Calculated properties

Calculations on Al$_{2}$As$_{5}$GaIn$_{2}$ (C2/m) with PBEsol yield a density of electronic states g(E) within roughly 0.4 eV on either side of the Fermi level of 0.458 states/eV per atom.
Calculations on a neutral vacant silver site ($\mathrm{Va_{Ag}}$) (site 1 of 2) in Ag$_{3}$Sn (I4/mmm) (32-site supercell) with r²SCAN yield a density of electronic states g(E) within roughly 0.4 eV on either side of the Fermi level of 0.257 states/eV per atom.
Calculations on ruthenium at the cobalt position ($\mathrm{Ru_{Co}}$) (site 1 of 5) in Co$_{5}$Fe$_{3}$ (P4mm) (1-in-20 replacement) with r²SCAN yield a density of electronic states g(E) within roughly 0.4 eV on either side of the Fermi level of 0.656 states/eV per atom, a near-E$_{F}$ spin polarization of -57.74 %, a cell spin magnetic moment of 71.06 μ_B and a largest local magnetic moment (spin contribution) of 3.032 μ_B.
With GFN1-xTB (tight binding), we obtain for chlorine at the sulfur position ($\mathrm{Cl_{S}}$) in Nb$_{5}$S$_{4}$ (I4/m) (1-in-12 replacement) a density of electronic states g(E) within roughly 0.4 eV on either side of the Fermi level of 1.397 states/eV per atom.
With r2SCAN+D3(BJ)-ATM, we obtain for In5Se6 (C2/m) a density of electronic states g(E) within roughly 0.4 eV on either side of the Fermi level of 0.225 states/eV per atom.
With r2SCAN+SOC, we obtain for a neutral Ba vacancy (4-fold site) in Ba3AuGa (Fmmm) (30-atom cell) a density of electronic states g(E) within roughly 0.4 eV on either side of the Fermi level of 0.779 states/eV per atom.
With OFR2, we obtain for a neutral Sn-on-Pd antisite (site 2 of 5) in NbPd12Sn3 (P4/mmm) (32-atom cell) a density of electronic states g(E) within roughly 0.4 eV on either side of the Fermi level of 0.483 states/eV per atom.
With rev-vdW-DF2, we obtain for bromine at the tellurium position ($\mathrm{Br_{Te}}$) in BiLa$_{2}$Te (R-3m) (1-in-7 replacement) a density of electronic states g(E) within roughly 0.4 eV on either side of the Fermi level of 0.570 states/eV per atom.
With r²SCAN, we obtain for indium at the platinum position ($\mathrm{In_{Pt}}$) in L12-ordered Fe$_{3}$Pt (1-in-8 replacement) a density of electronic states g(E) within roughly 0.4 eV on either side of the Fermi level of 0.852 states/eV per atom, a near-E$_{F}$ spin polarization of -72.87 % and a largest local magnetic moment (spin contribution) of 3.066 μ_B.
Calculations on a neutral vacant palladium site ($\mathrm{Va_{Pd}}$) (site 1 of 4) in Cr$_{2}$Pd$_{9}$Sb (P4/mmm) (24-site supercell) with PBEsol yield a density of electronic states g(E) within roughly 0.4 eV on either side of the Fermi level of 0.956 states/eV per atom, a near-E$_{F}$ spin polarization of 49.62 %, a cell spin magnetic moment of 12.26 μ_B and a largest local magnetic moment (spin contribution) of 3.007 μ_B.
With OFR2, we obtain for Co$_{2}$Lu$_{2}$Mg$_{3}$Y$_{2}$ (P2/m) a density of electronic states g(E) within roughly 0.4 eV on either side of the Fermi level of 0.868 states/eV per atom.
With r2SCAN+rVV10, we obtain for AgCa$_{3}$Mg$_{2}$ (P4/mmm) a density of electronic states g(E) within roughly 0.4 eV on either side of the Fermi level of 0.701 states/eV per atom.